DFT results

Task: estimate the r²SCAN result for ZrNbFe3Co (R3m) (remark: not the ground state; doubtful: it includes the strain energy of another functional's geometry).
Answer: formation energy referenced to the F-43m phases of ZrNbCo<sub>4</sub> and ZrNbFe<sub>4</sub> 32.03 meV per atom